- tetragonal hafnium silicide (Hf8Si) [#139], zirconium replacing hafnium (Zr(Hf)) (next to 10 Hf and 2 Si), 1 in 24: optB86b-vdW DOS near E_F (about ±0.4 eV) 1.020 states/eV per atom
- Mg4Zn4S7Se [Pm], neutral S vacancy (site 2 of 7), 32-atom cell: HSE average outward movement of the atoms coordinating the defect site -0.152 angstrom, greatest distance moved by any host atom 0.674 angstrom
- tetragonal Br4 Cl2 Rb2 Te1 [#87], (1 0 1) facet, 12.2 Å film: HSE CBM depth below vacuum 3.48 eV
- triclinic Ga2 Mg1 Se2 Te2 [#1], copper replacing magnesium (Cu(Mg)), 1 in 5: PET-OMat-S+D3(BJ) (machine-learned potential) ΔE_sub 2.02 eV
- orthorhombic titanium vanadium silicide (TiV2Si6) [#21]: HSE calculated E_gap 0.00 eV
- tetragonal TaVCrCo intermetallic [#139]: PET-OMat-S (machine-learned potential) polycrystalline transverse sound velocity 2.485 km/s, Debye temperature from elastic wave velocities 350.1 K
- YLu2TaO7 [Cmcm], neutral Y vacancy, 44-atom cell: GGA-PBEsol (remark: doubtful: the moment doesn't fit the electron count, so bands are partly filled on this k-mesh) total spin magnetic moment of the cell 2.061 μ_B, maximum atom-resolved spin moment 0.348 μ_B
- tetragonal MgLaPt intermetallic [#129], iridium replacing platinum (Ir(Pt)), 1 in 8: GGA-PBEsol ΔE_sub 0.73 eV